A neutral Pt interstitial in Ba2CaPt7B2 (C2/m) (36-atom cell, from the pure elements) was studied in HSE06 hybrid DFT (remark: doubtful: it includes the strain energy of another functional's geometry), where its defect formation enthalpy ΔHf equals 3.77 eV.
Neutral Vac_Sr in SrAlVO5 (C2/c, no. 15) (32-atom cell, from the pure elements) was studied in DFT (PBEsol), where its defect formation enthalpy ΔHf equals 9.14 eV.
Within DFT-LDA, a neutral S-on-Se antisite (site 1 of 5) in Ta2Mo2S3Se5 (P3m1) (48-atom cell, from the pure elements) (remark: doubtful: it includes the strain energy of another functional's geometry) is found to have a defect formation enthalpy ΔHf of -0.44 eV.
Within MACE-MPA-0 (machine-learned potential), neutral N_i in Pt8Au (I4/mmm, no. 139) (27-atom cell, Pt-rich) is found to have a defect formation enthalpy ΔHf of 2.55 eV.
Within SevenNet-0+D3(BJ) (machine-learned potential), a neutral As-on-In antisite (site 1 of 4) in In6NP4As (R3) (24-atom cell, from the pure elements) is found to have a defect formation enthalpy ΔHf of 0.55 eV.
Neutral V_In (site 2 of 6) in In6N5As (P3m1, no. 156) (36-atom cell, from the pure elements) was studied in DFT (PBEsol) (remark: doubtful: two programs disagree under PBEsol), where its defect formation enthalpy ΔHf equals -0.35 eV.
Within r2SCAN+rVV10, neutral Br_Cl in ordered CsCl0.75Br0.25 (Pm-3m, no. 221) (32-atom cell, from the pure elements) is found to have a defect formation enthalpy ΔHf of 0.25 eV.
Neutral V_Si (next to 2 Ge and 2 Si) in ordered Ge0.375Si0.625 (P-4m2, no. 115) (32-atom cell, Ge-rich) was studied in PET-OMAD-S (machine-learned potential), where its defect formation enthalpy ΔHf equals 2.90 eV.
Neutral V_P in CaPt7Bi2P2 (I4/mmm, no. 139) (24-atom cell, from the pure elements) was studied in r2SCAN meta-GGA, where its defect formation enthalpy ΔHf equals 3.35 eV.
Within DFT (PBEsol), neutral V_Zn (next to 2 Se and 2 Te) in Cd4Zn2Se5Te (Cm, no. 8) (36-atom cell, from the pure elements) is found to have a defect formation enthalpy ΔHf of 2.79 eV.
Neutral V_P (next to 2 Ga and 2 In) in ordered In0.8Ga0.2P0.6Sb0.4 (I-4m2, no. 119) (30-atom cell, from the pure elements) was studied in PET-MAD-S 1.6+D3(BJ) (machine-learned potential), where its defect formation enthalpy ΔHf equals 2.71 eV.
Neutral V_Ru (11-fold site) in YRu6P4 (P-6m2, no. 187) (33-atom cell, from the pure elements) was studied in MACE-MPA-0 (machine-learned potential), where its defect formation enthalpy ΔHf equals 1.60 eV.
Within revTPSS, neutral V_Ag (site 2 of 2) in AgSAsO (P21, no. 4) (32-atom cell, from the pure elements) (remark: doubtful: it includes the strain energy of another functional's geometry) is found to have a defect formation enthalpy ΔHf of 0.58 eV.
Neutral V_Al in ordered Sc0.5Ga0.25Al0.25N (I-4, no. 82) (32-atom cell, from the pure elements) was studied in DFT-LDA (remark: doubtful: it includes the strain energy of another functional's geometry), where its defect formation enthalpy ΔHf equals 9.60 eV.
Within r2SCAN meta-GGA, neutral Y_Pd (4-fold site) in Y2Pd3CuGa4 (P-4m2, no. 115) (30-atom cell, from the pure elements) is found to have a defect formation enthalpy ΔHf of 1.70 eV.
Within HSE06 hybrid DFT, a neutral O interstitial in La3Pt2Zn4 (C2/m) (27-atom cell, from the pure elements) (remark: doubtful: it includes the strain energy of another functional's geometry) is found to have a defect formation enthalpy ΔHf of -4.01 eV.
Within PBEsol+D3(BJ), a neutral Al-on-Ga antisite in InGa2Al5N8 (C222) (32-atom cell, from the pure elements) (remark: doubtful: it includes the strain energy of another functional's geometry) is found to have a defect formation enthalpy ΔHf of -1.68 eV.
Neutral N_i in Zr6TiC7 (R-3m, no. 166) (42-atom cell, from the pure elements) was studied in DFT (PBEsol), where its defect formation enthalpy ΔHf equals 1.86 eV.
A neutral H interstitial in PtPdNi4 (F-43m) (24-atom cell, from the pure elements) was studied in vdW-DF-cx (remark: doubtful: it includes the strain energy of another functional's geometry), where its defect formation enthalpy ΔHf equals 0.06 eV.
Neutral V_Cr in manganese thiochromite (P-1, no. 2) (28-atom cell, from the pure elements) was studied in HSE06 hybrid DFT (remark: doubtful: it includes the strain energy of another functional's geometry), where its defect formation enthalpy ΔHf equals 4.97 eV.
Neutral Pt_i in Ti3Pt4Si4 (C2/m, no. 12) (33-atom cell, from the pure elements) was studied in AM05 (remark: doubtful: it includes the strain energy of another functional's geometry), where its defect formation enthalpy ΔHf equals 0.80 eV.
Neutral V_Y in Y2HfPt3Si4 (P-4m2, no. 115) (30-atom cell, from the pure elements) was studied in DFT (PBEsol), where its defect formation enthalpy ΔHf equals 4.39 eV.
Within DFT (PBEsol), neutral V_Cd (site 2 of 5) in PbCd5S2Se4 (Cm, no. 8) (36-atom cell, from the pure elements) is found to have a defect formation enthalpy ΔHf of 1.82 eV.
Neutral V_Rh in Fe4RhPt (F-43m, no. 216) (24-atom cell, from the pure elements) was studied in r2SCAN meta-GGA, where its defect formation enthalpy ΔHf equals 2.50 eV.